amorphous WO3 with 4.1 OH per nm² (a model of tungsten's native oxide), reaction [C4H9O3P]H* + Ru(EtCp)2 → [C4H9O3P]Ru(EtCp)* + EtCpH (Ru(EtCp)2 = bis(ethylcyclopentadienyl)ruthenium) at a full inhibitor layer of butylphosphonic acid (bound by BuPO3H2 + OH* → PC4H10O3* + H2O; 1.4 per nm²), less one molecule per cell,, 1.46 nm² cell, gas at 10 Pa
functional: transition-state theory on optB88-vdW//r²SCAN+rVV10
remark: not checked against measurements; one patch of a glass that a learned potential made; with estimated vibrations
log10 of the rate constant of the reaction from the adsorbed state in s⁻¹ (250 °C): -8.9

Te-substituted Ge (Fd-3m, dopant site fraction 3.12%, dopant density 1.4×10²¹ cm⁻³), periodic array of neutral dopants, at the undoped r2SCAN lattice, no spin-orbit coupling, conduction band edge taken at L
functional: HSE06 on r²SCAN geometries
remark: this method missed its lab check; the band edge that is followed isn't the host's outermost in this method
calculated change in the band gap on doping (between the host-like band edges): -0.015 eV

gaseous POCl, name: chlorooxophosphorus
functional: ωB97M-V without VV10//ωB97X-D3(BJ)
remark: not checked against measurements
mean static electronic polarizability: 6.14 Å³

asymmetric 40.5° grain boundary (5 -14 3)/(-5 -13 6) (Σ23) in fcc Rh
functional: PBEsol
remark: not checked against measurements
grain boundary energy: 1.87 J/m²

the gas-phase reaction B(iPr)3 → BH(iPr)2 + propene
functional: ωB97M-V//PBE0-D3(BJ)
remark: not checked against measurements
reaction enthalpy at 298 K: 121.3 kJ/mol
Gibbs energy of reaction at 298 K and 1 bar: 64 kJ/mol
Gibbs energy of reaction at 500 K and 1 bar: 24 kJ/mol
Gibbs energy of reaction at 700 K and 1 bar: -16 kJ/mol

layer of adsorbed SiH on Ni/Si-terminated NiSi(010) (lattice parameters b < a < c), 1.16 nm² cell
functional: rev-vdW-DF2
remark: a forced packing, past saturation
work function (14.7 per nm²): 4.51 eV
mean Bader charge per adsorbate (14.7 per nm²): 0.09 e

AlN(10-10), with one NH2 on each top Al and one H on each top N, after adsorbing 6.5 HF per nm², reaction HF(g) → HF(surface, split or whole), 0.93 nm² cell
functional: r²SCAN+rVV10
remark: not checked against measurements
mean reaction energy (from zero up to this coverage): -1.78 eV
mean reaction energy (from 4.3 per nm² up to this coverage): -1.82 eV

initially adsorbate-free anatase TiO$_{2}$(101) with 2.6 × 10¹⁴ O atoms/cm² replaced, 2 Cl for each O, 1.16 nm² cell
functional: r²SCAN+rVV10
remark: from a provisional projection
mean Cl-Ti ICOHP (added Cl bonded to 1 Ti): -4.91 eV
mean Cl-Ti bond order ICOBI (added Cl bonded to 1 Ti): 1.05